Simulation summary

amorphous La2Si2O7, reaction La-O + NH3 → La-NH2 + H-O of one molecule with one La-O bond, at one 2.16 Å bond picked for a low transition state and for a low product, with the attacked La bonded to 6 O, and the leaving O to 3 La at angles of 127° and 138° to the bond, in the product
functional: r2SCAN+rVV10
remark: a learned potential made the glass; other bonds change too; the attacked bond doesn't fully break
Bader charge of the attacked La: 2.21 e
Bader charge of the leaving O: -1.33 e
Bader charge of the molecule's N: -1.42 e
Bader charge of the transferred H: 0.60 e

amorphous phase of LaAlO3, reaction La-O + H2 → La-H + H-O of one molecule with one La-O bond, at one 2.22 Å bond picked for a low product, with the attacked La bonded to 6 O, and the leaving O to 3 La at angles of 118° and 127° to the bond, with the molecule beside it, before it reacts
functional: r2SCAN+rVV10
remark: a learned potential made the glass
Bader charge of the attacked La: 2.16 e
Bader charge of the leaving O: -1.33 e
Bader charge of the molecule's attacking H: -0.07 e
Bader charge of the transferred H: 0.05 e

amorphous phase of La2Hf2O7, reaction La-O + H2O → La-OH + H-O of one molecule with one La-O bond, at one 2.42 Å bond picked for a low transition state, with the attacked La bonded to 6 O, and the leaving O to 1 Hf and 2 La at angles of 104° and 131° to the bond, with the molecule beside it, before it reacts
functional: r2SCAN+rVV10
remark: a learned potential made the glass; other bonds change too
Bader charge of the attacked La: 2.19 e
Bader charge of the leaving O: -1.32 e
Bader charge of the molecule's O: -1.36 e
Bader charge of the transferred H: 0.65 e